Simulation summary

| compound | case | method | remark | H dissociation energy to an interstitial site 5.1 Å into GaN, E_F at E_V of GaN (positive if bound) [eV] | binding energy (bound if positive) versus interstitial H at a depth of 5.1 Å in GaN, Fermi energy at mid-gap of GaN [eV] |
|---|---|---|---|---|---|
| C on Ga's site with added H near the interface of Al2O3 on GaN(0001) | 5.9 Å into the GaN from interface 1, the Ga face, (0001), of GaN against Al2O3 | r²SCAN | one site in one model; the passivant doesn't stay bonded at the defect; not checked against measurements | 1.60 | 1.60 |